DFT results

Task: estimate the r²SCAN result for monoclinic InAl3AsBi3 (space group No. 8).
Answer: average Bi-site bond length (4 nearest neighbors) 2.784 Å